When Re3C (#194) is calculated with a learned potential, quasi-harmonic to first order, on a structure that the potential relaxed and DFT didn't, the α_c (300 K, MLIP) is 5.5 ppm/°C.

When BaAl2TeI6 (#1) is calculated with r2SCAN+rVV10, the E_form is -1.10 eV/atom.

When YRu2 (P63/mmc) is calculated with PBE, the average volume per atom is 17.9 A^3/atom.

We ran PBEsol on Th2MgSi2 (#127) (wavelength: 633, thickness: 10) and found that its minimum principal-axis plasma energy ħω_p,min is 3.17 eV, its plasma frequency anisotropy ω_p,mid/ω_p,max along the principal axes is 0.74, its optical reflectivity at a wavelength of 633 nm is 59 %, its plasmonic quality factor −ε_1/ε_2 at 633 nm is 0.01, its CIE 1976 lightness (L*) is 81 and its a* (redness/greenness) is 1.

We ran r2SCAN on D1a WNi4 and found that its net magnetization is 0.00 μB/atom.

We ran r2SCAN+rVV10 on RaSe (#63) and found that its E_form is -2.15 eV/atom.

When PdTe5 (#10) is calculated with r2SCAN, the E_form is -0.13 eV/atom.

When Li4MgInSn4 (P4/mmm) is calculated with r2SCAN, the ρ(300 K) is 11.8 micro-ohm cm.

When Ba6N3HI2 (#164) is calculated with G0W0@r2SCAN (with r2SCAN's spin-orbit coupling added), the theoretical lowest direct G₀W₀ quasiparticle gap including SOC is 2.11 eV and the theoretical difference between the direct and fundamental band gaps (G0W0+SOC) is 0.04 eV.

We ran r2SCAN on BaPb2V2O8 (#166) and found that its electron density-of-states effective mass is 4.48 mₑ, its lightest principal electron mass is 1.30 mₑ, its heaviest principal electron mass is 1.84 mₑ, its energy separation to the next conduction band at the CBM is 0.35 eV, its valence-band DOS effective mass is 4.19 mₑ and its hole effective mass in the lightest direction is 1.25 mₑ.

We ran Boltzmann equation in PET-MAD, on a structure that the potential relaxed and DFT didn't on Rb2S (#225) (temperature: 300) and found that its average lattice thermal conductivity at room temperature from the Boltzmann transport equation with a machine-learned potential is 2.99 W/(m·K), its phonon thermal conductivity in the direction of highest conductivity at room temperature from Boltzmann transport calculations with an ML potential is 2.99 W/(m·K), its smallest principal value of the MLIP-based BTE lattice thermal conductivity tensor at room temperature is 2.99 W/(m·K), its highest-to-lowest directional ratio of lattice thermal conductivity κ_l at room temperature obtained by solving the BTE with a machine learning potential (MLP) is 1.00, its average isotopically pure lattice thermal conductivity at room temperature (BTE, machine-learning potential) is 3.01 W/(m·K) and its average phonon broadening relative to mode frequency at room temperature from the BTE with a machine-learning force field is 4.9 %.

We ran HSE06 on AgInGeSe4 (#82) and found that its theoretical smallest direct gap is 2.01 eV.